## FrAs₂Se₄ (P-1, triclinic)
r2SCAN+rVV10 results
energy of formation: -0.46 eV/atom

## SrMgAu2Ge (Imm2)
DFT (r2SCAN) results
energy of formation: -0.61 eV/atom

## SrZnGa2Sn (Imm2)
DFT (r2SCAN) results
energy of formation: -0.40 eV/atom

## AlZn₂Mg (P4/mmm, tetragonal)
DFT (r2SCAN) results
energy of formation: -0.01 eV/atom